Computed values

## clean Pt(111) surface after uptake of 30.0 H atoms/nm², reaction 1/2 H2(g) → H(surface), 0.80 nm² slab cell
RPBE//r2SCAN+rVV10 results
remark: r2SCAN+rVV10 missed its lab check; a rebuilt layer, which a real surface needn't reach; r2SCAN+rVV10's magnetism here may be an artefact
mean ΔE_rxn from zero up to this coverage: -0.11 eV
mean differential reaction energy over the coverage step from 22.5 per nm² to this coverage: 0.06 eV

## reaction NbCp(CO)4* → Nb(cyclo[CCHCHCHCH])(CO)4* + H* on Si-terminated NbSi2(10-12) precovered with 15.6 Nb per nm², slab cell with a surface area of 2.05 nm²
harmonic transition-state theory on RPBE//rev-vdW-DF2 results
remark: the barrier may be too high, as the path starts above the reactants' lowest state; may be too fast, as any rise to the separated fragments isn't counted
reactive sticking coefficient at 300 °C (log10): 0.0